{"compound": "Zr9C", "space_group": "#182", "method": "r²SCAN", "net spin moment [μ_B/atom]": 0.00}
{"compound": "Na2ZnGe", "space_group": "#194", "method": "r²SCAN", "computed electronic band gap [eV]": 0.00}
{"compound": "Ba2MoN2", "space_group": "#139", "method": "r²SCAN", "largest local moment [μB]": 0.56, "J_s [T]": 0.00, "absolute spin polarisation at the Fermi level [%]": 0.00, "FM stabilisation energy against the most favourable competing order [meV per magnetic atom]": -22}
{"compound": "Sc2SiTe5", "space_group": "#2", "system": "spin-restricted", "method": "r2SCAN+rVV10", "volume per atom [Å^3/atom]": 30.6}